Simulation summary

Calculations on AlB2N2P in Cm, monoclinic with HSE06@PBE yield a calculated E_gap of 1.62 eV.